Simulation summary

When unstrained ZnS (4H, P63mc) is measured, the band gap is 3.85 eV. At the HSE06@PBE level, 4H-ZnS (P63mc) (+3% biaxial strain in the (0001) plane, other dimensions held) shows a theoretical min. direct gap of 2.996 eV.

At the PBEsol level, Al4GaSb5 (Imm2) shows a harmonic average of the effective mass of holes over crystal directions of 0.145 m_0.

According to PET-OMat-S (machine-learned potential), In6PSb5 (P-4m2) has a ΔE_f of -0.11 eV/atom.

At the PBEsol level, S4SnZr (P-4m2) shows a crystal density of 4.450 g/cm3, an average nearest-neighbour interatomic distance of 2.511 Å, a lattice constant a of 4.350 Å, a c-axis lattice parameter of 6.670 Å and a mean distance between the sulfur site and the 2 closest atoms of 2.511 Å.